First-principles data

amorphous GaZnO_x (Ga/Zn = 5/1), O atom (neighbours Ga at 1.84 Å (which has 4 O), Ga at 1.95 Å (4 O), Ga at 2.09 Å (4 O); 1.99 Å from the defect) at an O vacancy (charge +2; the missing O was bonded to 3 Ga; nearest metals Ga at 1.7 Å, Ga at 2.4 Å, Ga at 2.7 Å, Ga at 2.9 Å and Ga at 3.2 Å), convolved with a 1 eV broadening function, energies calibrated on the observed peak of ZnO | r²SCAN with a full core hole (remark: not checked against measurements; a learned potential made the glass) | O K-edge σ_abs at peak 1 of 4 1.23 Mb | O K-edge XAS peak cross-section (peak 2 of 4) 1.20 Mb | O K-edge absorption cross section at the 3rd of 4 peaks 0.70 Mb | O K-edge XAS intensity at the top of peak 4 of 4 (as a cross section) 0.66 Mb
gaseous SnCl3(acac), name: (acetylacetonato)trichlorotin | binary-encounter-Bethe (BEB) theory on G0W0 levels//ωB97X-D3(BJ) (remark: not checked against measurements) | incident electron energy at maximum ionization cross section 74 eV
cubic zinc telluride, Ti atom occupying a Zn lattice site (Ti_Zn), lowest formation energy configuration for each q | HSE06 hybrid DFT (remark: not checked against measurements) | defect level E(+1/0) − E_v, hydrostatic strain with ΔV/V₀ = -1.5% 0.640 eV | defect level E(+1/0) − E_v, hydrostatic strain with ΔV/V₀ = +1.5% 0.652 eV | charge transition level ε(+1/0) relative to the VBM at -2% biaxial strain in the (001) plane, most favorable defect orientation 0.604 eV | charge transition level ε(+1/0) relative to the VBM at +2% biaxial strain in the (001) plane, most favorable defect orientation 0.572 eV | thermodynamic transition level (+1/0) relative to the valence band maximum, uniaxial stress along [110] giving -1% strain, energetically preferred orientation 0.602 eV | thermodynamic transition level (+1/0) relative to the valence band maximum, uniaxial stress along [110] giving +1% strain, energetically preferred orientation 0.627 eV
vacuum-separated ZrO2 (001) slab containing 6 cation planes and constructed from the antipolar orthorhombic structure (space group Pbca), indexing cell 10.1 × 5.3 × 5.1 Å, adsorbates: none, defects per 53 Å² cell: 2 Gd_Zr and 1 V_O, dopant location: middle layers | r²SCAN+rVV10 (remark: not checked against measurements; the doped film is only metastable; the k-mesh can miss a band edge; 4f levels left out) | ionisation energy on the higher-vacuum-level side 6.95 eV | ionization energy of the surface with the lower vacuum level 6.53 eV | electron affinity of the surface with the higher vacuum level 3.09 eV | E_EA on the low-vacuum-level side of the slab 2.67 eV | computed bandgap (counting any surface states) 3.86 eV